Computed values

Task: estimate the TM result for ordered In0.5Ga0.5BP2 (C2) (C2 ordered phase) (remark: doubtful: it includes the strain energy of another functional's geometry).
Answer: relative energy E_rel (reference: Amm2 ordering) -11.13 meV/atom

Q: What does HSE06 give for Yb3Ag2HgGe3 (Imm2) (remark: doubtful: it includes the strain energy of another functional's geometry)?
A: The relative energy E_rel (reference: Amm2 ordering) is 0.547 meV/atom.

Q: What does SG4 give for W2Ru4IrPt (C2) (C2 order) (remark: doubtful: it includes the strain energy of another functional's geometry)?
A: The relative energy E_rel (reference: Amm2 ordering) is -2.363 meV/atom.

Q: What does SevenNet-0 (machine-learned potential) give for Y2FeCoGe4 (P1) (remark: doubtful: the cells may differ in a second way, such as a distortion that only some of them made, so their differences needn't come from the stated change)?
A: The relative energy E_rel (reference: Amm2 ordering) is 1.729 meV/atom.

Task: estimate the HSE06 result for WMo2CrC4 (Cm) (remark: doubtful: it includes the strain energy of another functional's geometry).
Answer: relative energy E_rel (reference: Amm2 ordering) -2.151 meV/atom

Task: estimate the HSE06 result for HfZr2Pt2NiAl3 (Ima2) (remark: doubtful: it includes the strain energy of another functional's geometry).
Answer: relative energy E_rel (reference: Amm2 ordering) -6.223 meV/atom

Q: What does BEEF-vdW give for ordered MnGaAl0.5In0.5 (Cm) (remark: doubtful: it includes the strain energy of another functional's geometry)?
A: The relative energy E_rel (reference: Amm2 ordering) is 2.514 meV/atom.

Q: What does GFN1-xTB (tight binding) give for InGa2BP4 (Pm)?
A: The relative energy E_rel (reference: Amm2 ordering) is -18.26 meV/atom.

Task: estimate the HSE06 result for ordered Nb2WSi1.5Ge0.5 (Imma) (remark: doubtful: it includes the strain energy of another functional's geometry).
Answer: relative energy E_rel (reference: Amm2 ordering) 2.595 meV/atom

Task: estimate the mBEEF result for RbScGaF7 (Imma) (remark: doubtful: it includes the strain energy of another functional's geometry).
Answer: relative energy E_rel (reference: Amm2 ordering) -12.40 meV/atom

Task: estimate the RPA@r2SCAN result for HfSi3C4 (P-43m) (Imm2-type order, 50% pairs of dissimilar atoms).
Answer: relative energy E_rel (reference: Amm2 ordering) -0.317 meV/atom

Q: What does r2SCAN give for Co2RuNiCu3 (Fmm2) (I4mm-type order, 0% pairs of dissimilar atoms) (remark: doubtful)?
A: The relative energy E_rel (reference: Amm2 ordering) is -11.60 meV/atom.

Task: estimate the PBEsol result for TaV3Ir2Co4 (Pmc21) (remark: doubtful: the cells may differ in a second way, such as a distortion that only some of them made, so their differences needn't come from the stated change).
Answer: relative energy E_rel (reference: Amm2 ordering) -14.96 meV/atom

Task: estimate the r2SCAN result for Fe5PtPdNi (Immm) (remark: doubtful: it includes the strain energy of another functional's geometry).
Answer: relative energy E_rel (reference: Amm2 ordering) 0.570 meV/atom

Task: estimate the OFR2 result for TaV3Cu2 (P-1) (remark: doubtful: it includes the strain energy of another functional's geometry).
Answer: relative energy E_rel (reference: Amm2 ordering) 3.037 meV/atom

Q: What does HSE06 give for La3Rh2ZnGa2 (Imm2) (remark: doubtful: it includes the strain energy of another functional's geometry)?
A: The relative energy E_rel (reference: Amm2 ordering) is 0.743 meV/atom.